[PBEsol, harmonic] lithium dysprosium antimonide Li3DySb2 in P-3m1: mean force constant of Sb (PBEsol) = 95 N/m